anatase TiO₂ (I41/amd) with W/(W+Ti) = 6.25% (1.8×10²¹ cm⁻³), periodic charge-neutral doping, pristine r2SCAN lattice constants, SOC not included / DFT (r2SCAN) (remark: not checked against measurements) / W d-band center (majority spin, in the conduction band) relative to the valence band maximum 3.14 eV / bottom of the majority-spin W d level in the conduction band, above the valence band edge 2.44 eV / top of the majority-spin W d level in the conduction band above the valence band edge 3.42 eV / filling of the majority-spin tungsten d level in the conduction band 50 % / W weight of the majority-spin W d level in the conduction band 39 %